Simulation summary

crystal; space group; case; experiment; theory; remark; mean electron mass [m_e]
CsCl-type CaO; -; -; CaO (phase not stated): electron mass 0.5 m_e (700 K, Hall mobility); WC; -; 0.59
C14H16Cl2N2O6; P-1; at 2 GPa; -; HSE06+D3(BJ); doubtful; 6.52